{"compound": "Al2Ga4N4PSb", "space_group": "No. 8", "method": "PET-OMat-S (machine-learned potential)", "remark": "doubtful: the cell and its end members may not have kept one structure", "mixing energy relative to Ga2AlN2P and Ga2AlN2Sb in the Imm2 structure [meV per atom]": 36.39}